Computed values

At the DFT-PBEsol level, MnCo4Ni3 in P-4m2 (+1% uniaxial strain along [001]) shows an a-axis lattice constant of 3.493 angstrom, a lattice parameter c of 6.973 angstrom, a crystal density of 9.110 g/cm^3, a ⟨dNN⟩ of 2.435 angstrom, a shortest Co–X distance (X in the first shell) of 2.412 angstrom and a maximum first-shell Co–neighbour separation r_max of 2.525 angstrom.
At the DFT-PBEsol level, MnMoB2 in I-4m2, no. 119 (constrained to the WMoB2 lattice) shows a D(E) averaged from about 0.2 eV below to about 0.2 eV above EF of 0.442 states/eV per atom, a spin polarisation in the vicinity of the Fermi level of -12.35 % and a highest spin magnetic moment among all atomic sites of 2.010 μ_B.
At the DFT-r2SCAN level, TiSiC2 in R3m, no. 160 shows a V/N of 11.7 Å^3/atom.
According to rev-vdW-DF2, NbW2ReSe8 in Pmm2, no. 25 has a V/N of 20.8 Å^3/atom.